Calculated properties

Al2(CN2)3 (space group R-3c) | HSEsol | energy of formation: -0.5 eV per atom
Hf2Zr2C3 (space group C2/m) | r2SCAN | density: 9.35 g/cm³ | energy above competing phases: 20 meV/atom | cohesive energy: 7.65 eV/atom | states at Fermi level: 0.32 per eV per atom
scheelite-type CaZnF4 | r2SCAN | electronic permittivity: 2.28
MgScAlO4 (space group P21/m) | DD-r²SCANH | excess of the least direct gap over the band gap by DD-r2SCANH: 0.00 eV